First-principles data

compound, case, functional, result
gaseous SiHI2⁻, "singlet, anion of: diiodosilyl radical", ωB97X-D3(BJ), stockholder (Hirshfeld) charge on Si -0.15 e; stockholder (Hirshfeld) charge on H -0.14 e; Hirshfeld charge q(I) per atom -0.36 e
gaseous SiClBr3, name: tribromochlorosilane, ωB97X-D3(BJ), stockholder (Hirshfeld) charge on Si 0.28 e; stockholder (Hirshfeld) charge on Cl -0.09 e; Hirshfeld charge q(Br) per atom -0.06 e
gaseous SiCl3Br⁺, "doublet, cation of: bromotrichlorosilane", ωB97X-D3(BJ), stockholder (Hirshfeld) charge on Si 0.41 e; lowest Hirshfeld (stockholder) charge at any one chlorine centre 0.05 e; most positive stockholder (Hirshfeld) charge of any Cl atom 0.13 e; stockholder (Hirshfeld) charge on Br 0.36 e; Hirshfeld ρ_s(Si) 0.01; lowest Hirshfeld spin population (N_α − N_β) on one Cl atom 0.00
gaseous SiMe(OMe)2, name: dimethoxo(methyl)silicon, ωB97X-D3(BJ), stockholder (Hirshfeld) charge on Si 0.36 e; q_Hirshfeld(CH₃) -0.05 e; Hirshfeld partial charge of each methoxide ligand -0.15 e; Hirshfeld ρ_s(Si) 0.70; Hirshfeld spin population on CH₃ 0.10; spin population on each methoxido ligand from Hirshfeld analysis 0.1